First-principles data

Q: What does DD-RSH-CAM give for C on Se's site in zinc-blende ZnSe in F-43m?
A: The FWHM at 300 K of the luminescence from hole capture by a centre of charge -2 is 0.39 eV.

Task: estimate the r²SCAN result for RuAl(110) / TiN(111) (N-terminated) coincidence interface containing interstitial C (one impurity atom per 1.64 nm², near-coincidence match of 13:21 surface cells, in-plane rotation 11.3°, misfit accommodated by straining TiN 1.7% and -1.2%) (remark: not checked against measurements; an idealized interface, with no sites tried inside the TiN).
Answer: E_seg at the most stable site, relative to a bulk RuAl interstitial site (negative = bound) -0.27 eV

Task: estimate the LAK on r2SCAN geometries result for a Ga atom (bonded to 6 O; to 5 O without the defect; 3.21 Å from the defect) at interstitial H (charge -1; as a hydroxyl; nearest metals Ga at 2.2 Å, Ga at 2.7 Å, Ga at 3.0 Å, Ga at 3.2 Å and Ga at 3.3 Å) in amorphous Ga2O3 (remark: such values missed their lab check; a learned potential made the glass; metals trap two of the electrons, and in HSE06 such forms are almost never as stable as charge +1; includes a lasting rearrangement of the glass).
Answer: ⁷¹Ga C_Q -9.5 MHz

Q: What does PBEsol on r2SCAN+rVV10 geometries give for a free-standing (011) film of 8 cation layers cut from monoclinic (P21/c) HfO2 (with 1 HF taken up on each face per 37 Å² cell) (remark: not checked against measurements)?
A: The specific surface energy (mean of both faces, relative to the crystal and free HF at 0 K) is 0.44 J/m², the energy with respect to the bulk monoclinic (P21/c) phase and isolated HF at 0 K is 127.6 meV per cation and the reaction energy per HF taken up by the bare film (negative if exothermic) is -2.781 eV.

Task: estimate the scalar-relativistic CCSD(T) result for a neutral Ru atom interacting with a neutral Os atom in vacuum (lowest-energy state found, with respect to the isolated atoms) (remark: not checked against measurements; lacks spin-orbit coupling, which matters here).
Answer: E_int at R = 1.1 Å 140.5 eV, E_int at R = 1.2 Å 83.31 eV, E_int at R = 1.3 Å 48.16 eV, E_int at R = 1.4 Å 26.69 eV, E_int at R = 1.5 Å 13.73 eV and E_int at R = 1.6 Å 5.983 eV

Q: What does RPBE + transition-state theory with r2SCAN vibrations give for VSi₂ in P6₂22, no. 180 (Si excess of 0.2 at.%) (remark: the same calculation in r2SCAN missed its lab check on diffusion in compounds; leaves out a mechanism that could be faster; a lower path may exist)?
A: The activation energy for net-transport (non-tracer) diffusion of Si along the c axis at 300 °C is 3.57 eV, the log₁₀ of the c-axis Si diffusivity for net mass transport (not the tracer diffusivity) in cm²/s at 100 °C is -47.6, the log₁₀ of the c-axis Si diffusivity for net mass transport (not the tracer diffusivity) in cm²/s at 300 °C is -30.7 and the log₁₀ of the c-axis Si diffusivity for net mass transport (not the tracer diffusivity) in cm²/s at 400 °C is -26.1.

Task: estimate the r2SCAN+rVV10 result for the reaction Al(CH3)3(g) → Al(CH3)2* + CH3* (dissociative adsorption) at two neighbouring top atoms (bare C and bare C) on 4H-SiC (000-1) surface with the remaining sites H-covered (in-plane supercell area 0.98 nm²).
Answer: length of the newly formed Al-C bond in the product 1.96 Å and length of the newly formed C-C bond in the product 1.54 Å

Task: estimate the harmonic transition-state theory on RPBE//rev-vdW-DF2 result for the reaction Ru(tmm)(CO)3* + O* → Ru(CH2C(CH)CH2)(CO)3* + OH* on Ru(10-15) (tmm: trimethylenemethane) (remark: a lower path, on which other bonds change too, may exist; only an estimate, as no saddle converged).
Answer: log10 k_fwd (s⁻¹ per site, unit coverages) at 200 °C -6.3, log10 k_fwd (s⁻¹ per site, unit coverages) at 300 °C -2.9, log10 k_fwd (s⁻¹ per site, unit coverages) at 400 °C -0.5 and log10 of the reverse rate coefficient in s⁻¹ per surface site at 300 °C, for unit coverages of the reacting species -6.9

Task: estimate the PBEsol result for the band of the Si-Cl stretch of Cl bonded to Si (mixed with the motion of the slab's own bonds; one mode per cell) at the reacting site after the step MoO2Cl2 → MoO2Cl* + Cl* on clean Si(100)-p(2×2) with buckled dimers (1.2 nm² per periodic cell) (remark: the product may have lower forms).
Answer: average bond length for the stretching mode 2.077 Å

Q: What does RPBE give for the nitrogen impurity at a Σ13 (320)/[001] symmetric tilt grain boundary in face-centered cubic copper (solute coverage 1.45 atoms/nm²) (remark: the same calculation in r2SCAN missed its lab check)?
A: The most negative segregation energy among the sites, from the most stable site in bulk Cu (negative = attractive) is -0.60 eV.

Task: estimate the r2SCAN+rVV10 result for a parallel bilayer of Bi2Se3 on InSe with its upper layer shifted 7/12 of the cell's long diagonal from AbbA AbCaB stacking (sites lettered from the bottom, anions in capitals, strained to a common lattice, AbbA BcAbC is at 1/3) (remark: not checked against measurements).
Answer: energy relative to AbbA BcAbC stacking 10.47 meV per unit cell, interlayer separation measured between the facing planes of atoms 3.087 Å and potential step (top vacuum minus bottom vacuum) -6.7 mV

Q: What does HSE06 ΔSCF give for a Si atom (bonded to 1 O at 1.70 Å and 2 Si at 2.42 to 2.43 Å; 0.0 Å from the defect's centre; 0.1 Å into the Si from the Si/SiO2 interface at the channel's lower face) at a Si dangling bond (backed by two Si and one O) (charge -1; 0.1 Å into the Si from the Si/SiO2 interface at the channel's lower face) in a stack of (001) silicon with HfO₂ over an interlayer of SiO₂ (remark: atoms' shifts narrowly missed their lab check; one small model of the interface; the frozen core made Si's shifts 12% too large in test molecules)?
A: The Si 2p core-level shift relative to the mean binding energy inside defect-free Si is -0.57 eV.